First-principles data

compound & symmetry & functional & enthalpy of formation [eV atom⁻¹] \\
\hline
Os$_{5}$V$_{4}$W$_{3}$ & P4/mmm & DFT-r2SCAN & -0.15 \\
Lu2PtS4 & Cmmm & DFT-r2SCAN & -1.66 \\
LiSmS2 & R-3m & r2SCAN+rVV10 & -2.09 \\
Bi$_{2}$O$_{6}$TiZn & P4mm & HSE06+D3 & -1.81 \\
NaPdPtZn$_{3}$ & C222$_{1}$ & DFT-r2SCAN & -0.43 \\
AcAl$_{5}$Ni$_{2}$ & Immm & DFT-r2SCAN & -0.60 \\
F$_{6}$HgNiRb & F-43m & r2SCAN+U & -2.05 \\
La$_{3}$SiSn$_{2}$ & Pnma & DFT-r2SCAN & -0.85 \\
CNV$_{2}$ & R-3m & DFT-PBE & -0.72 \\
Br$_{2}$Se$_{11}$ & C2 & r2SCAN+rVV10 & -0.02 \\
SrAcNI2 & C2/m & r2SCAN+rVV10 & -1.70 \\
Ca2Mn3O8 & C2/m & DFT-PBE & -2.21 \\
AgAlF$_{6}$Mg & Imma & DFT-r2SCAN & -3.25 \\
ScZr3Hg4 & R-3m & DFT-r2SCAN & -0.27 \\
I$_{5}$In$_{2}$Li$_{3}$ & C2/m & r2SCAN+rVV10 & -1.00 \\
LuNaP$_{2}$S$_{6}$ & P-1 & DFT-r2SCAN & -1.05 \\